When InBiO₄ (Cmcm) is calculated with r2SCAN meta-GGA, the volume per atom is 15.2 Å³/atom.

When TiMoSe₄ (P6̄m2) is calculated with BEEF-vdW, the volume per atom is 23.3 Å³/atom.

When OsBi₂ (Pnnm) is calculated with r2SCAN meta-GGA, the volume per atom is 24.3 Å³/atom.

We ran PET-OMat-S (machine-learned potential) on CaMnRhAs2 (F222) and found that its volume per atom is 17.7 Å³/atom.

When AuCuGaAl (Cmme) is calculated with r2SCAN+SOC, the volume per atom is 15.7 Å³/atom.

When Ba₂CdBiAs (Cmc2₁) is calculated with r2SCAN meta-GGA, the volume per atom is 36.4 Å³/atom.

When Te₂O₃F₂ (P1̄) (+2% biaxial strain parallel to (001)) is calculated with HSE06+D3(BJ), the volume per atom is 14.8 Å³/atom.

We ran HSE06 hybrid DFT on ordered MgAuAl₀.₂₅Ga₀.₇₅ (P4̄3m) and found that its volume per atom is 20.1 Å³/atom.